Calculated properties

tetragonal W₈Mo [I4/mmm, no. 139] by DFT-r2SCAN => volume per atom 15.8 Å³ per atom
rhombohedral AuScS₂ [R3̄m, no. 166] by r²SCANh => volume per atom 22.7 Å³ per atom
trigonal Ti₉In₃O₂ [P3̄m1, no. 164], nonmagnetic calculation by DFT-r2SCAN => volume per atom 15.5 Å³ per atom
tetragonal Ca₂PdIn₈ [P4/mmm, no. 123] by DFT-r2SCAN => volume per atom 24.4 Å³ per atom